First-principles data

According to GGA-PBEsol, Rh₁₀WV (Imm2) has a mean density of states in a window of roughly ±0.4 eV centred on E_F of 1.071 states/eV per atom.
According to GGA-PBEsol, NbVRu3Pb2 (R3m) has a mean density of states in a window of roughly ±0.2 eV centred on E_F of 0.162 states/eV per atom.
According to SCAN0, Rh4Sb4SeS3 (R3) (+1.5% biaxial strain in the (0001) plane) has a calculated bandgap of 2.2 eV.
At the HSE level, zinc blende SiGe (uniaxial strain ∥ [001]: +2%) shows a calculated E_g (direct) of 2.375 eV, a m_h* (harmonic average over directions) of 0.163 m0, an energy difference ΔE with respect to the unstrained lattice of 3.587 meV per atom and a σ (uniaxial, tension positive) of 2.498 GPa.
At the rigid-ion Morse (force field) level, NiMgO₂ (Pmmm) shows an atomic volume of 9 Å^3/atom.
At the LDA+U level, WHfO₄ (P4̄2₁m) shows a mean density of states in a window of roughly ±0.4 eV centred on E_F of 0.383 states/eV per atom.
At the HSE level, an atomically thin sheet of AlScCl₆ shows a calculated E_g (direct) of 5.384 eV.
At the PET-OMat-S (machine-learned potential) level, Sn₂Ni₃Sb (Cmcm) shows a formation enthalpy of -0.3 eV/atom.